## alpha-Ga2O3 (space group R-3c), Y on Ga's site, neutral
DFT-r2SCAN results
d(Y–O) for the 3 closest O atoms: 2.11 Å
Y–O stretching force constant for the 3 nearest O neighbors: 11.1 eV/Å²
d(Y–O) for the 4th–6th nearest O atoms: 2.30 Å
bond-stretching force constant k between Y and its 4th through 6th closest O atoms: 3.6 eV/Å²